When CoGeF4 in C2/c, no. 15 is calculated with PBEsol, the volume per atom is 12.6 Å³/atom.